Computed values

Q: What does r2SCAN meta-GGA give for Y2Mn2Co15 [R-3m]?
A: The atomic volume is 12.9 Å³ per atom.

Q: What does r2SCAN meta-GGA give for Sc3Sb2S [P-3m1]?
A: The atomic volume is 22.7 Å³ per atom.